Computed values

Q: What does r2SCAN give for Sr2CdTeO6 [P21/c]?
A: The me* is 0.42 m0.

Task: estimate the r2SCAN result for AlZnF5 [Immm, No. 71].
Answer: me* 0.58 m0